Simulation summary

At the r2SCAN level, the (0001) facet of Zr₄C₂SCl₃ [No. 164] shows a work function of 5.0 eV.
At the r2SCAN level, the (121) surface of La3BN [Pnma] shows a work function of 2.4 eV.
At the r2SCAN level, the (0001) surface of Nb4N5 [P-6m2] shows a work function of 6.4 eV.
At the r2SCAN level, the (0 0 1) facet of DyRh₂B₂ [No. 139] (differently terminated) shows a work function of 1.7 eV.
According to r2SCAN, the (3 1 1) facet of Mn₂Pd₆B [No. 225] has a work function of 4.5 eV.
According to r2SCAN, the (0001) surface of Ti3Pd2AuBN2 [P-3m1] has a work function of 5.2 eV.
According to r2SCAN, the (011̄3) facet of Ru₂B [No. 164] has a work function of 4.7 eV.
At the r2SCAN level, the (011̄1) facet of PrPa₂O₆ [No. 164] shows a work function of 2.9 eV.
At the r2SCAN level, the (0 1 0) facet of HoPdGa₂ [No. 63] shows a work function of 3.5 eV.
At the r2SCAN level, the (0001) facet of Hf₄Ge₂N₃ [No. 164] shows a work function of 5.4 eV.
At the r2SCAN level, the (202̄1) facet of CoRu₃ [No. 194] shows a work function of 5.0 eV.
At the r2SCAN level, the (111) surface of Zr2MnGe2 [P4/mbm] shows a work function of 4.1 eV.
At the r2SCAN level, the (1 1 0) facet of Pd₂TiIn [No. 225] shows a work function of 4.3 eV.
According to r2SCAN, the (10-11) surface of NaMgPt6Ag2B2 [P6/mmm] has a work function of 4.5 eV.
According to r2SCAN, the (110) surface of Ba3Ta5O15 [P4/mbm] has a work function of 1.8 eV.
At the r2SCAN level, the (110) surface of ScMo2N4 [Pnnm] shows a work function of 5.5 eV.
At the r²SCAN+rVV10 level, the (0 1 0) facet of Ca₄InO [No. 63] shows a work function of 3.0 eV.
According to r2SCAN, the (111) surface of RaNbO3 [Pm-3m] has a work function of 2.9 eV.
According to PBEsol, the (0001) surface of Li2Sc6Sb3Se6 [P-31m] has a work function of 3.8 eV.
At the r2SCAN level, the (001) surface of NaCuS2 [C2/m] shows a work function of 3.8 eV.
According to r²SCAN+rVV10, the (2 1 3) facet of LiPt₂Al [No. 139] has a work function of 4.3 eV.
At the r2SCAN level, the (1 0 5) facet of ThCr2Si2-type SmIr₂Si₂ shows a work function of 3.9 eV.
At the r²SCAN+rVV10 level, the (1 0 1) facet of LaAgSb₂ [No. 129] shows a work function of 4.5 eV.
At the r2SCAN level, the (11-20) surface of AlB2-type ZrB2 [P6/mmm] shows a work function of 4.0 eV. When ZrB2 (P6/mmm) is measured, the work function is 3.6 eV (thermionic emission).